Calculated properties

amorphous SiO2 with 4.1×10¹⁴ OH/cm², tetrakis(tert-butoxo)hafnium adsorbed on a full inhibitor layer of trimethoxy(propyl)silane (bound by Si(nPr)(OMe)3 + H* → SiC5H13O2* + CH4O; 2.8 per nm²), surface cell area 1.45 nm² / r²SCAN+rVV10 (remark: one patch of a glass that a learned potential made; the slab has a lower form) / minimum interatomic distance between H of the adsorbed molecule and O of the inhibitor layer 2.36 Å / z-position of the precursor Hf relative to the top heavy atom of the undisturbed layer 2.9 Å / net Bader charge of the adsorbed molecule 0.01 e
a-Si3N4 slab terminated by NH2 (4.3 nm⁻²) and NH (4.3 nm⁻²), (benzene)(1,3-cyclohexadiene)ruthenium adsorbed on a full inhibitor layer of acetic acid (bound by AcOH + NH2* → C2H3O2* + NH3; 4.3 per nm²), surface cell area 1.16 nm² / r²SCAN+rVV10 (remark: one patch of a glass that a learned potential made; the slab has a lower form) / minimum interatomic distance between H of the adsorbed molecule and O of the inhibitor layer 2.44 Å / z-position of the precursor Ru relative to the top heavy atom of the undisturbed layer 1.6 Å / net Bader charge of the adsorbed molecule 0.02 e